Simulation summary

Compound & Case & Functional & Remark & Transition level above valence band of Si0.75Ge0.25 (+1/0) [eV] \\
\hline
N on Si's site near the interface of SiO2 on Si0.75Ge0.25(001) strained to Si & 8.1 Å into the Si0.75Ge0.25 from interface 1 & TASK & one site in one model; one charge is only metastable; the same calculation in HSE06 missed its lab check & -0.24 \\